Simulation summary

Compound; Case; Theory; Remark; Result
Si(001)-2x1:Br; reaction H(g) + Br* → HBr(g) (abstraction by a radical) at a surface Si atom, A = 2.36 nm² per surface cell; r²SCAN+rVV10; this method missed its lab check on barriers; "energy barrier measured from the adsorbed state 0.08 eV; transition state energy with respect to the isolated reactants -0.01 eV; reverse barrier height with respect to the products in their adsorbed state 0.62 eV; max(E_j − E_i) over all states i and later states j of the reaction path, including the desorbed state 0.27 eV"
a-SiO₂ (4.1 OH/nm²); reaction OH* + FC6H4NH2 → C6H5FN* + H2O, A = 1.45 nm² per cell; rev-vdW-DF2//r²SCAN+rVV10; "r2SCAN+rVV10 missed its lab check on barriers; one patch of a glass that a learned potential made; the slab has a lower form"; "reaction barrier from the adsorbed state 1.58 eV; TS energy relative to separated reactants 0.51 eV"